First-principles data

At the r2SCAN level, FePd8In2 intermetallic [#71] shows a per-atom electron population of the occupied In(5p) states of 1.9 and a barycentre of the filled part of the In 5p band referenced to the Fermi energy of -3.24 eV.
According to r2SCAN+rVV10, C6H4Cl2O2S [#14] has a first-neighbor distance r(C–H) of 1.09 angstrom, a first-neighbor distance r(C–O) of 1.35 angstrom, a smallest carbon–carbon separation d_min of 1.37 angstrom, a first-neighbor distance r(C–Cl) of 1.70 angstrom and a first-neighbor distance r(C–S) of 1.72 angstrom.
According to r2SCAN, aluminum vanadium oxide (AlVO4) [#20] has an effective electron mass in the c direction of 4.0 m0, an electron effective mass along [100] of 4.2 m0 and an electron effective mass along the b axis of 4.2 m0.
According to r2SCAN, barium gold fluoride (BaAu2F12) [#215] has a ΔE_hull of 39 meV atom⁻¹, an energy of cohesion of 2.97 eV per atom, a ρ of 4.66 g cm⁻³ and a formation energy per atom including spin-orbit coupling of -1.714 eV per atom.
According to r2SCAN, Mg2NiRhSb2 [Ibam] has an enthalpy of formation of -0.5 eV per atom.
According to r2SCAN+rVV10, rubidium thallium arsenide (Rb3TlAs2) [#72] has a mean atoms-in-molecules (AIM) charge on Rb of 0.73 e, a mean atoms-in-molecules (AIM) charge on Tl of 0.26 e and a mean atoms-in-molecules (AIM) charge on As of -1.22 e.
According to r2SCAN, Zn4GaAl7 intermetallic [#164] has a per-atom electron population of the occupied Zn(3d) states of 9.9, a barycentre of the filled part of the Zn 3d band referenced to the Fermi energy of -7.95 eV, a per-atom electron population of the occupied Ga(4s) states of 1.1, a barycentre of the filled part of the Ga 4s band referenced to the Fermi energy of -5.66 eV, a per-atom electron population of the occupied Ga(4p) states of 2.0 and a barycentre of the filled part of the Ga 4p band referenced to the Fermi energy of -4.74 eV.
At the r2SCAN level, K3LuSb2O6 [#164] shows a ΔE_hull of 0.0 meV atom⁻¹, an energy of cohesion of 4.59 eV per atom, a ρ of 4.77 g cm⁻³ and a formation energy per atom including spin-orbit coupling of -2.163 eV per atom.
According to r2SCAN, V8Ga4CN3 [P-3m1] has a principal EFG component Vzz at the C site of 0.13 ×10²¹ V/m² and a C-site field-gradient asymmetry parameter of 0.07.
According to r2SCAN+rVV10, silver magnesium tin selenide (AgMg2SnSe4) [#121] has a net magnetization of 0.1 μB/atom.
At the r2SCAN+rVV10 level, C20H12CuN2O4 [#15] shows a per-atom electron population of the occupied N(2p) states of 3.4, a N 2p-band center vs. VBM (occupied states) of -5.37 eV, a per-atom electron population of the occupied H(1s) states of 0.7, a H 1s-band center vs. VBM (occupied states) of -6.26 eV, a per-atom electron population of the occupied Cu(3d) states of 9.3 and a Cu 3d-band center vs. VBM (occupied states) of -2.24 eV.
According to r2SCAN, Sc8As3Se4S [#166] has a ρλ figure of merit along the worst transport axis of 23.9 ×10⁻¹⁶ Ω m².
At the r2SCAN with spin–orbit coupling level, CsYTeSe [R3m] shows a valence-band spin splitting Δv of 1 meV and a SOC-induced conduction-band spin splitting of 0.00 meV.
At the HSE06 level, LiTcF6 [Fm-3m] shows a computed band gap Eg of 1.8 eV.
At the r2SCAN level, niobium cobalt germanide (Nb4CoGe) [#124] shows an elastic modulus c11 of 324 GPa, an elastic modulus c12 of 129 GPa, an elastic modulus c13 of 124 GPa, an elastic modulus c33 of 338 GPa, an elastic modulus c44 of 111 GPa and an elastic modulus c66 of 110 GPa.
According to r2SCAN, PtAu4 intermetallic [#65] has an orbital-resolved DOS at EF for Pt 5d (eV⁻¹ per Pt atom) of 0.55 and an orbital-resolved DOS at EF for Au 5d (eV⁻¹ per Au atom) of 0.10.
According to r2SCAN, Y2Cu3ZnAl4 intermetallic [#115] has a principal EFG component Vzz at the Y site of 3.68 ×10²¹ V/m², an Y-site field-gradient asymmetry parameter of 0.22, a principal EFG component Vzz at the Zn site of -2.47 ×10²¹ V/m², a Zn-site field-gradient asymmetry parameter of 0.00, a size of the Zn NMR quadrupolar coupling CQ of 7.27 MHz and a position of the highest-frequency peak in the zinc NQR spectrum of 2.18 MHz.
At the r2SCAN level, Ca2PtGa2 [C2/m] shows an imaginary dielectric function ε2 (interband only) at 0.5 eV of 69, an imaginary dielectric function ε2 (interband only) at 0.75 eV of 43, an imaginary dielectric function ε2 (interband only) at 1 eV of 31, an imaginary dielectric function ε2 (interband only) at 1.25 eV of 21, an imaginary dielectric function ε2 (interband only) at 1.5 eV of 16 and an imaginary dielectric function ε2 (interband only) at 2 eV of 14.
According to r2SCAN, Y2Ru2In [Immm] has a per-atom electron population of the occupied Y(4d) states of 1.9, a barycentre of the filled part of the Y 4d band referenced to the Fermi energy of -2.01 eV, a per-atom electron population of the occupied Ru(4d) states of 7.5, a barycentre of the filled part of the Ru 4d band referenced to the Fermi energy of -1.97 eV, a per-atom electron population of the occupied In(5s) states of 1.1 and a barycentre of the filled part of the In 5s band referenced to the Fermi energy of -6.17 eV.
According to r2SCAN, Rb3K2IO6 [C2/m] has a mean atomic volume of 18 Å³ per atom.
According to r2SCAN, ScPdPt2 intermetallic [#123] has a ρλ figure of merit along the worst transport axis of 11.8 ×10⁻¹⁶ Ω m².
At the r2SCAN level, Sr2PdZn3 intermetallic [#69] shows a per-atom electron population of the occupied Pd(4d) states of 9.7, a barycentre of the filled part of the Pd 4d band referenced to the Fermi energy of -2.81 eV, a per-atom electron population of the occupied Zn(3d) states of 10 and a barycentre of the filled part of the Zn 3d band referenced to the Fermi energy of -7.41 eV.
At the r2SCAN level, Ti2Sn [P63/mmc] shows a reflectivity at 450 nm of 45 %, a reflectivity at 550 nm of 52 %, a reflectivity at 633 nm of 52 % and a reflectivity at 650 nm of 50 %.
At the r2SCAN level, platinum germanide (Pt2Ge) [#139] shows an enthalpy of formation of -0.4 eV per atom.